DFT results

amorphous InGaZnO4, O atom (bonded to 1 In and 2 Ga; 2.92 Å from the defect) at an O vacancy holding one H (charge -1; as H on metal; the missing O was bonded to 1 In, 1 Ga and 1 Zn; nearest metals In at 1.9 Å, Ga at 2.1 Å, Zn at 2.1 Å, Ga at 2.8 Å and Ga at 3.2 Å) by HSE06 on r2SCAN geometries (remark: such values missed their lab check; a learned potential made the glass; it may ionize in a larger cell; metals trap two of the electrons, and in HSE06 such forms are almost never as stable as charge +1) → ¹⁷O C_Q 5.18 MHz